As measured, BaRu4Sb12 (Im-3) has a = 9.315 Å (filled skutterudite). According to r2SCAN meta-GGA, filled skutterudite BaRu4Sb12 has a lattice parameter a of 9.379 Å. According to DFT (PBEsol), a (010) slab of Cd5HgO6 (C2/m, no. 12) (10.0 Å film) has a DOS within ~0.2 eV of EF of 0.230 states/eV per atom. At the r2SCAN meta-GGA level, a (100) slab of La2Ni2Ga (P4/mbm, no. 127) (10.8 Å film) shows a surface formation energy of 1.14 J m-2. According to DFT (PBEsol), ordered Li2SiSe2.5S0.5 (Cm, no. 8) has a cell volume per atom of 22.0 A^3/atom. According to rVV10, In3P2As (Pmn21, no. 31) (remark: doubtful: it includes the strain energy of another functional's geometry) has a ΔHf of -0.19 eV atom⁻¹. At the r2SCAN meta-GGA level, a (001) film of Zr4NbC4 (about 9 Å thick (on the ordered crystal's own axes), with Si for the outermost C) shows a theoretical band-gap energy of 0.00 eV. According to vdW-DF3-opt1, Sc4Ag2CuAl (R-3m, no. 166) has a DOS within ~0.4 eV of EF of 0.914 states/eV per atom. According to M08-SO, GaAlBP3 (P3m1, no. 156) has a theoretical largest spacing between adjacent energy levels near the Fermi level of 3.635 eV and a theoretical ε(lowest unoccupied) − ε(highest occupied) of 3.635 eV. According to DFT-LDA, the (100) surface of Hf3Al2 (P42/mnm) (15.0 Å film) has a work function Φ of 3.99 eV. According to r2SCAN meta-GGA, a neutral Si vacancy (site 1 of 4) in H-type La2Si2O7 (P-1) (44-atom cell) (remark: doubtful) has an average outward displacement of the defect's nearest neighbors of -0.156 Å and a displacement d_max of the most displaced host atom of 1.038 Å. According to HSE06 hybrid DFT, the (010) surface of Sr2Ni2Sn2N (C2/m) (8.3 Å film) (remark: doubtful: it includes the strain energy of another functional's geometry) has a surface formation energy of 1.00 J m-2. According to vdW-DF-cx, Mg3Pt2Au (P4/mmm, no. 123) has a DOS within ~0.4 eV of EF of 0.254 states/eV per atom.